Simulation summary

| Formula | Symmetry | System | Functional | Remark | Ballistic conductance [G₀] | Ballistic conductance per cross-sectional area [×10¹⁵ S/m²] | Ratio to the bulk's ballistic conductance per area | Ratio to the bulk's conductivity (at the same constant relaxation time) | Share of the ballistic conductance in the majority spin channel [%] |
|---|---|---|---|---|---|---|---|---|---|
| cubic intermetallic OsAl | Pm3̄m | free-standing 1.47 nm diameter [100] nanowire, 38 atoms per unit cell, composition Al₁₉Os₁₉, T = 300 K, transport along the wire axis | r²SCAN | not checked against measurements; magnetic here, unlike the bulk, perhaps spuriously; functionals differ widely on its moments | 17.9 | 0.813 | 0.646 | 0.443 | 48 |